Computed values

At the r²SCAN with semicore states level, an O atom (bonded to 2 Ga and 1 Zn at 1.80 to 2.06 Å) in a-InGaZnO4 model prepared by cooling at 270 K/ps (defect-free, melt-quenched sample 7) (remark: such values missed their lab check; a learned potential made the glass) shows a ¹⁷O quadrupole coupling constant (C_Q) of 5.75 MHz.